Calculations on Nb(NH2)Cl4 + NH3 → Nb(NH2)2Cl3 + HCl (gas-phase protonolysis) with transition-state theory with Eckart tunneling on CCSD(T)//ωB97X-D3(BJ) (remark: the same calculation in ωB97M-V missed its lab check on rates; a lower saddle may exist; its basis overbinds saddles with such heavy atoms, so the barrier is probably too low) yield a log₁₀ of the second-order rate constant (cm³ molecule⁻¹ s⁻¹) in the infinite-pressure limit at 100 °C of -20.9, a log₁₀ of the second-order rate constant (cm³ molecule⁻¹ s⁻¹) in the infinite-pressure limit at 200 °C of -19.3, a log₁₀ of the second-order rate constant (cm³ molecule⁻¹ s⁻¹) in the infinite-pressure limit at 300 °C of -18.2 and a log₁₀ of the second-order rate constant (cm³ molecule⁻¹ s⁻¹) in the infinite-pressure limit at 400 °C of -17.4. Calculations on the gas-phase protolysis NbH3Cp2 + HCl → NbH2Cp2Cl + H2 with transition-state theory with Eckart tunneling on PW6B95-D3(BJ)//ωB97X-D3(BJ) (remark: the same calculation in ωB97M-V missed its lab check on rates) yield a log₁₀ of the second-order rate constant (cm³ molecule⁻¹ s⁻¹) in the infinite-pressure limit at 100 °C of -20.8, a log₁₀ of the second-order rate constant (cm³ molecule⁻¹ s⁻¹) in the infinite-pressure limit at 200 °C of -19.0, a log₁₀ of the second-order rate constant (cm³ molecule⁻¹ s⁻¹) in the infinite-pressure limit at 300 °C of -17.8 and a log₁₀ of the second-order rate constant (cm³ molecule⁻¹ s⁻¹) in the infinite-pressure limit at 400 °C of -16.9. Calculations on the gas-phase reaction MoOCl4 + SiH3OSiOSiH3 → MoO(SiCl(OSiH3)2)Cl3 (second reactant: a molecular model of a twofold Si, which is a silylene; surface modeled: silica) with transition-state theory with Eckart tunneling on r2SCAN-D4//ωB97X-D3(BJ) (remark: not checked against measurements; overstated, as the saddle lies below the reactants) yield a log₁₀ of the second-order rate constant (cm³ molecule⁻¹ s⁻¹) in the infinite-pressure limit at 100 °C of -9.6, a log₁₀ of the second-order rate constant (cm³ molecule⁻¹ s⁻¹) in the infinite-pressure limit at 200 °C of -9.6, a log₁₀ of the second-order rate constant (cm³ molecule⁻¹ s⁻¹) in the infinite-pressure limit at 300 °C of -9.9 and a log₁₀ of the second-order rate constant (cm³ molecule⁻¹ s⁻¹) in the infinite-pressure limit at 400 °C of -10.5. With transition-state theory with Eckart tunneling on PW6B95-D3(BJ)//ωB97X-D3(BJ), we obtain for the silylation channel of the gas-phase CoCl2 + Si2H6 reaction leading to Co(SiH3)Cl + SiH3Cl (remark: not checked against measurements) a log₁₀ of the second-order rate constant (cm³ molecule⁻¹ s⁻¹) in the infinite-pressure limit at 100 °C of -22.9, a log₁₀ of the second-order rate constant (cm³ molecule⁻¹ s⁻¹) in the infinite-pressure limit at 200 °C of -20.8, a log₁₀ of the second-order rate constant (cm³ molecule⁻¹ s⁻¹) in the infinite-pressure limit at 300 °C of -19.5 and a log₁₀ of the second-order rate constant (cm³ molecule⁻¹ s⁻¹) in the infinite-pressure limit at 400 °C of -18.5.